First-principles data

Q: What does r2SCAN ΔSCF on r2SCAN+rVV10 geometries give for a surface Ni atom (bonded to 4 Si, and to 2 C of the adsorbate; 0.2 Å above the adsorbate-free surface's top heavy atom) beside intact adsorbed pyridine on NiSi(010) (clean surface, Pnma indexing, b = shortest axis) (coverage 0.89 per nm²) (remark: its lab check passed, but had no case like this; the thin slab distorts; the surface is metastable, as it has a lower form)?
A: The Ni 2p3/2 chemical shift referenced to the substrate's own Ni 2p3/2 line is -0.53 eV, the initial-state contribution to the Ni 2p3/2 core-level shift relative to the substrate peak is -0.56 eV and the final-state relaxation term in BE(Ni 2p3/2) − BE(substrate Ni 2p3/2) is 0.03 eV.